{"compound": "(101) surface of α-cristobalite SiO2 with 4.9 Q³ silanols/nm²", "system": "band of the antisymmetric Mo-Cl stretch of Cl bonded to Mo (one mode per cell) at the reacting site after the step O-H* + MoCl5 → O-MoCl4* + HCl, cell covering 1.6 square nanometres", "method": "PBEsol", "remark": "such values missed their lab check in r2SCAN+rVV10; the product may have lower forms; less sure, as it couples to atoms that were held", "ν̃_harm [1/cm]": 433}